First-principles data

Q: What does DFT-HSE06 give for Ti on C's site in 4H-SiC (P63mc) (4H polytype, hexagonal (h) C site, charge +1, 1 unpaired electron, Ti relaxed off the site, like an interstitial beside a vacancy) (remark: from a small supercell, whose images affect the defect strongly)?
A: The Ti–C distance (3rd to 4th nearest C among the neighbors of Ti and of its initial site) is 2.42 angstrom, the Ti–C bond-stretching force constant (3rd to 4th closest C atoms among the neighbours of Ti and of its original site) is 2.2 eV/Å², the Ti–Si distance (4th to 5th nearest Si among the neighbors of Ti and of its initial site) is 2.46 angstrom, the Ti–Si bond-stretching force constant (4th to 5th closest Si atoms among the neighbours of Ti and of its original site) is 7.2 eV/Å², the titanium–silicon separation for the 6th closest Si in the combined coordination environment of Ti and its unrelaxed site is 3.09 angstrom and the longitudinal spring constant between titanium and its 6th nearest silicon atom among the neighbors of its relaxed and initial positions is -1.0 eV/Å².